DFT results

## ordered Ba$_{0.1875}$Sr$_{0.75}$Ca$_{0.0625}$ (space group P4/mmm, no. 123)
r2SCAN results
closest Sr–Ca contact distance: 4.22 angstrom
shortest Sr–Sr distance: 4.22 angstrom
closest Ba–Sr contact distance: 4.31 angstrom

## Cs2Be3S4 (space group Ibam)
r2SCAN + spin-orbit coupling results
SOC-induced valence-band spin splitting: 0.00 meV
linear spin-splitting coefficient for holes: 0.00 eV Å
conduction-band spin splitting: 0.00 meV
spin-splitting coefficient α for conduction electrons: 0.00 eV Å

## Hf$_2$ZnIn (space group P4/mmm, no. 123)
r2SCAN results
hafnium 5d density of states at the Fermi energy per eV per hafnium atom: 1.11
zinc 3d density of states at the Fermi energy per eV per zinc atom: 0.012
indium 5s density of states at the Fermi energy per eV per indium atom: 0.006
indium 5p density of states at the Fermi energy per eV per indium atom: 0.28

## Fe$_7$CoN$_2$ (space group Fm-3m, no. 225)
r2SCAN results
average Bader volume of Fe: 11.2 Å3
average Bader volume of Co: 13.5 Å3
average Bader volume of N: 8.2 Å3